Computed values

HSE predicts that Ag1 As3 Ge2(010) surface (Cc, #9) (t_film = 18.3 Å) has a surface energy σ of 0.5 J/m2.
GGA-PBEsol gives Fe2 Mn1 Ni1 Pt2(110) surface (P4/mmm, #123) (t_film = 3.8 Å) (remark: not the ground state; doubtful) a surface energy σ of 3.0 J/m2.
r²SCAN predicts that Co1 Ti4(100) surface (I4/m, #87) (t_film = 3.5 Å) has a surface energy σ of 2.2 J/m2.
HSE predicts that Ga3 Sr2(001) surface (Cmcm, #63) (t_film = 8.6 Å) (remark: doubtful: it includes the strain energy of another functional's geometry) has a surface energy σ of 0.9 J/m2.
GGA-PBEsol gives Sc3 Te4(110) surface (C2/m, #12) (t_film = 7.8 Å) a surface energy σ of 0.7 J/m2.
HSE gives Ag1 Hf1 Zn1(101̄0) surface (P6̄2m, #189) (t_film = 20.1 Å) (remark: doubtful: it includes the strain energy of another functional's geometry) a surface energy σ of 1.6 J/m2.
r²SCAN gives the (10-10) surface of Fe2CoNi3 (P-3m1) (6.4 Å film) (remark: doubtful: it includes the strain energy of another functional's geometry) a surface energy σ of 2.4 J/m2.
GGA-PBEsol predicts that CrB-type TaB(100) surface (t_film = 4.9 Å) has a surface energy σ of 4.4 J/m2.